Computed values

Within revTPSS, Ni7In2GaN2 in Amm2 is found to have a mass density of 8.96 g/cm3 and a density of states at the Fermi energy of 0.34 per eV per atom.

Pt2BiSb in Pbcm was studied in r2SCAN+rVV10, where its mass density equals 13.81 g/cm3, its ΔE vs. competing phases equals 1 meV atom⁻¹, its cohesive energy per atom equals 4.75 eV/atom and its density of states at the Fermi energy equals 0.45 per eV per atom.

Within r2SCAN+rVV10, orthorhombic perovskite LaGaO3 is found to have a mass density of 7.25 g/cm3 and a cohesive energy per atom of 6.18 eV/atom. Experimentally, LaGaO3 (Pnma) has a density of 7.208 g/cm³ (perovskite, from unit-cell volume).

ReTeS in F-43m was studied in r2SCAN+rVV10, where its mass density equals 8.97 g/cm3, its ΔE vs. competing phases equals -26 meV atom⁻¹ and its cohesive energy per atom equals 4.89 eV/atom.

Within r2SCAN, RhAuZn in P4/nmm is found to have a mass density of 13.51 g/cm3, a ΔE vs. competing phases of 80 meV atom⁻¹, a cohesive energy per atom of 3.63 eV/atom and a density of states at the Fermi energy of 0.45 per eV per atom.

YScRu2 in Fm-3m was studied in r2SCAN, where its mass density equals 7.82 g/cm3, its ΔE vs. competing phases equals 44 meV atom⁻¹, its cohesive energy per atom equals 5.58 eV/atom and its density of states at the Fermi energy equals 0.64 per eV per atom.

Within r2SCAN, Ba4Mo3O10 in I4/mmm is found to have a mass density of 6.81 g/cm3, a ΔE vs. competing phases of 2 meV atom⁻¹, a cohesive energy per atom of 5.81 eV/atom and a density of states at the Fermi energy of 0.29 per eV per atom.

Within r2SCAN, Be2BPN4 in I-42m is found to have a mass density of 3.35 g/cm3, a ΔE vs. competing phases of 81 meV atom⁻¹ and a cohesive energy per atom of 5.67 eV/atom.

Within r2SCAN, Pb3P4O13 in P1 is found to have a mass density of 5.66 g/cm3, a ΔE vs. competing phases of 4 meV atom⁻¹ and a cohesive energy per atom of 5.10 eV/atom.

Within r2SCAN, PtInSn in P4/mbm is found to have a mass density of 11.54 g/cm3, a ΔE vs. competing phases of 162 meV atom⁻¹, a cohesive energy per atom of 4.18 eV/atom and a density of states at the Fermi energy of 0.34 per eV per atom.

Within r2SCAN, LuV31C31H in C2/m is found to have a mass density of 6.10 g/cm3, a ΔE vs. competing phases of 88 meV atom⁻¹, a cohesive energy per atom of 6.58 eV/atom and a density of states at the Fermi energy of 0.53 per eV per atom.

Within r2SCAN+rVV10, Na17CaMg18RhBi17 in Cm is found to have a mass density of 4.96 g/cm3, a ΔE vs. competing phases of 44 meV atom⁻¹, a cohesive energy per atom of 2.40 eV/atom and a density of states at the Fermi energy of 0.04 per eV per atom.

Cu(N2)(AsF6) in Pnma (no spin) was studied in r2SCAN+rVV10, where its mass density equals 3.40 g/cm3 and its cohesive energy per atom equals 3.89 eV/atom.

HfAg in Cmcm was studied in r2SCAN, where its mass density equals 12.12 g/cm3, its cohesive energy per atom equals 4.55 eV/atom and its density of states at the Fermi energy equals 0.886 per eV per atom.

Within r2SCAN+rVV10, GaTaF6 in P42/mcm is found to have a mass density of 4.74 g/cm3, a ΔE vs. competing phases of 47 meV atom⁻¹ and a cohesive energy per atom of 5.15 eV/atom.

Within r2SCAN, Cs12Ag5BiCuTa5Te24 in F222 is found to have a mass density of 5.23 g/cm3, a ΔE vs. competing phases of 23 meV atom⁻¹ and a cohesive energy per atom of 3.34 eV/atom.

Within r2SCAN, CaNb3O6 in P6322 is found to have a mass density of 5.13 g/cm3, a ΔE vs. competing phases of 48 meV atom⁻¹, a cohesive energy per atom of 6.69 eV/atom and a density of states at the Fermi energy of 0.30 per eV per atom.

Within r2SCAN, K3Co2TaN4 in P-1 is found to have a mass density of 4.06 g/cm3, a ΔE vs. competing phases of 71 meV atom⁻¹ and a cohesive energy per atom of 4.35 eV/atom.

Rb2InGaF6 in Fm-3m was studied in r2SCAN, where its mass density equals 4.36 g/cm3, its ΔE vs. competing phases equals 59 meV atom⁻¹ and its cohesive energy per atom equals 3.97 eV/atom.

Within r2SCAN, MnSi62S in R3m is found to have a mass density of 2.35 g/cm3, a ΔE vs. competing phases of 58 meV atom⁻¹ and a cohesive energy per atom of 4.60 eV/atom.

Within r2SCAN, Er5Pd2Au in P4/ncc is found to have a mass density of 10.84 g/cm3, a ΔE vs. competing phases of 29 meV atom⁻¹ and a density of states at the Fermi energy of 0.77 per eV per atom.

Within r2SCAN+rVV10, V16Mo16O87Te in R3m (no spin) is found to have a mass density of 3.79 g/cm3 and a cohesive energy per atom of 5.69 eV/atom.

GeSi9 in I-4 was studied in r2SCAN, where its mass density equals 2.65 g/cm3, its ΔE vs. competing phases equals 2 meV atom⁻¹ and its cohesive energy per atom equals 4.59 eV/atom.

CuAlBPN4 in I-4 was studied in r2SCAN, where its mass density equals 4.56 g/cm3, its ΔE vs. competing phases equals 132 meV atom⁻¹ and its cohesive energy per atom equals 5.31 eV/atom.

Within r2SCAN+D4, AsPSe3 in P21/c is found to have a mass density of 4.36 g/cm3 and a ΔE vs. competing phases of -2 meV atom⁻¹.

Within r2SCAN+U, Y11GaW12O48 in P1 is found to have a mass density of 7.34 g/cm3 and a ΔE vs. competing phases of 81 meV atom⁻¹.

Within r2SCAN, LiMg2Al2PTe4 in C2 is found to have a mass density of 3.73 g/cm3, a ΔE vs. competing phases of 54 meV atom⁻¹ and a cohesive energy per atom of 3.33 eV/atom.

Mn12Al14Pb3 in P4/mmm was studied in r2SCAN, where its mass density equals 5.88 g/cm3, its ΔE vs. competing phases equals 44 meV atom⁻¹, its cohesive energy per atom equals 3.60 eV/atom and its density of states at the Fermi energy equals 0.45 per eV per atom.

Within r2SCAN, pyrochlore Sc2Si2O7 in Fd-3m is found to have a mass density of 4.28 g/cm3, a ΔE vs. competing phases of 68 meV atom⁻¹ and a cohesive energy per atom of 6.76 eV/atom. In the lab, Sc2Si2O7 (Fd-3m) shows a density of 4.28 g/cm³ (pyrochlore).

Within r2SCAN+rVV10, P2Te3 in P21/c is found to have a mass density of 4.97 g/cm3, a ΔE vs. competing phases of 125 meV atom⁻¹ and a cohesive energy per atom of 2.80 eV/atom.

Within r2SCAN+rVV10, MgAs2O6 in P-31m is found to have a mass density of 5.06 g/cm3, a ΔE vs. competing phases of -70 meV atom⁻¹ and a cohesive energy per atom of 4.62 eV/atom.

YIn2SbO7 in Cmcm was studied in r2SCAN, where its mass density equals 6.69 g/cm3, its ΔE vs. competing phases equals 10 meV atom⁻¹ and its cohesive energy per atom equals 5.12 eV/atom.